Formula & Symmetry & Theory & Result & experiment \\
\hline
ordered Hf0.2Zr0.4Ti0.4N & Immm, #71 & PBEsol & density 8.093 g/cm³; mean distance to the nearest neighbour 2.183 Å; lattice constant a 3.120 Å; lattice constant b 4.426 Å; lattice constant c 15.65 Å; mean distance from Zr to its 6 nearest neighbours 2.241 Å & - \\
ordered Mg0.5Zn0.5Sc2Se4 & F-43m, #216 & PBEsol & density 4.497 g/cm³; mean distance to the nearest neighbour 2.547 Å; lattice constant a 11.00 Å; mean distance from Mg to its 4 nearest neighbours 2.531 Å; mean distance from Zn to its 4 nearest neighbours 2.467 Å & - \\
Zr2W3Si4 & C2/m, #12 & r²SCAN & density 9.856 g/cm³; mean distance to the nearest neighbour 2.615 Å; lattice constant a 12.87 Å; lattice constant b 4.669 Å; lattice constant c 4.956 Å; β of the conventional cell 106.7 ° & - \\
K2Rb3CsBr6 & Cmmm, #65 & PBE & density 3.568 g/cm³; mean distance to the nearest neighbour 3.552 Å; lattice constant a 5.919 Å; lattice constant b 17.78 Å; lattice constant c 8.375 Å; mean distance from Cs to its 8 nearest neighbours 3.660 Å & - \\
ordered MgIn1.5Ga0.5O4 & R-3m, #166 & PBE & density 5.543 g/cm³; mean distance to the nearest neighbour 2.065 Å; lattice constant a 6.327 Å; lattice constant c 15.32 Å; mean distance from Ga to its 6 nearest neighbours 2.079 Å; mean distance from In to its 6 nearest neighbours 2.196 Å & - \\
ordered InTe0.5S0.5 & P3m1, #156 & PBE+D3(BJ) & density 5.287 g/cm³; mean distance to the nearest neighbour 2.700 Å; lattice constant a 4.114 Å; lattice constant c 16.68 Å; mean distance from Te to its 3 nearest neighbours 2.808 Å & - \\
Cd2GeSiO6 & P21/c & r²SCAN & density 7.163 g/cm³; mean distance to the nearest neighbour 1.909 Å; lattice constant a 5.153 Å; lattice constant b 5.184 Å; lattice constant c 8.945 Å; β of the conventional cell 125.1 ° & - \\
Nb6AlSn & Pm-3 & r²SCAN & density 8.111 g/cm³; mean distance to the nearest neighbour 2.629 Å; lattice constant a 5.241 Å; mean distance from Al to its 12 nearest neighbours 2.910 Å; mean distance from Sn to its 12 nearest neighbours 2.950 Å & - \\
CaWO4 & I41/amd & PBE & density 5.102 g/cm³; mean distance to the nearest neighbour 1.896 Å; lattice constant a 7.458 Å; lattice constant c 6.738 Å; mean distance from W to its 4 nearest neighbours 1.798 Å & CaWO4 (scheelite, I41/a): density = 6.1 g/cm³ (synthetic) \\
ZrSiGeO6 & P2 & PBE & density 2.840 g/cm³; mean distance to the nearest neighbour 1.717 Å; lattice constant a 5.378 Å; lattice constant b 6.178 Å; lattice constant c 5.696 Å; β of the conventional cell 117.2 ° & - \\
Pb2SnSiCGe3 & Amm2, #38 & r²SCAN & density 6.648 g/cm³; mean distance to the nearest neighbour 2.361 Å; lattice constant a 4.042 Å; lattice constant b 8.281 Å; lattice constant c 11.80 Å; mean distance from Si to its nearest neighbour 2.368 Å & - \\
Pt2Pd4La9 & P1, #1 & r²SCAN & density 8.146 g/cm³; mean distance to the nearest neighbour 3.000 Å; lattice constant a 7.818 Å; lattice constant b 7.843 Å; lattice constant c 7.870 Å; mean distance from Pt to its 9 nearest neighbours 3.138 Å & - \\
WRb2Cs2SeO6 & P3, #143 & LDA & density 4.887 g/cm³; mean distance to the nearest neighbour 2.134 Å; lattice constant a 6.404 Å; lattice constant c 7.611 Å; mean distance from Cs to its 6 nearest neighbours 3.064 Å; mean distance from Rb to its 6 nearest neighbours 2.899 Å & - \\
ordered GaSb0.25P0.75 & P-43m, #215 & PBE & density 4.466 g/cm³; mean distance to the nearest neighbour 2.443 Å; lattice constant a 5.683 Å; mean distance from Ga to its 4 nearest neighbours 2.463 Å & - \\
ordered Si0.25Ge0.75O2 & C2, #5 & PBEsol & density 3.512 g/cm³; mean distance to the nearest neighbour 1.700 Å; lattice constant a 7.066 Å; lattice constant b 7.058 Å; lattice constant c 7.091 Å; β of the conventional cell 90.05 ° & - \\
Mo2VTiS8 & P-1, #2 & rVV10 & density 4.114 g/cm³; mean distance to the nearest neighbour 2.413 Å; lattice constant a 6.598 Å; lattice constant b 6.599 Å; lattice constant c 6.721 Å; mean distance from V to its 6 nearest neighbours 2.398 Å & - \\